a-In–Ga–Zn–O with cation ratio In:Ga:Zn = 4:2:3, O atom (neighbours Ga at 1.84 Å (which has 4 O), In at 2.10 Å (5 O), In at 2.13 Å (5 O)), quenched structure 2, no defects, broadening of 1 eV, energy axis shifted so the ZnO peak matches experiment by LAK with a full core hole on r²SCAN geometries (remark: such values missed their lab check; a learned potential made the glass) → onset of the O K-edge absorption (where the cross-section reaches 0.25 Mb) 531.41 eV, centroid of the O K-edge absorption (over 528 to 548 eV) 538.65 eV, peak energy of the O K-edge absorption (1st of 3 peaks) 534.0 eV, peak energy of the O K-edge absorption (2nd of 3 peaks) 536.4 eV, peak energy of the O K-edge absorption (3rd of 3 peaks) 540.1 eV